Simulation summary

monoclinic Tl3SeF(0 1 0) (#11), 8.5 Å slab | DFT (r2SCAN) | electron affinity 2.6 eV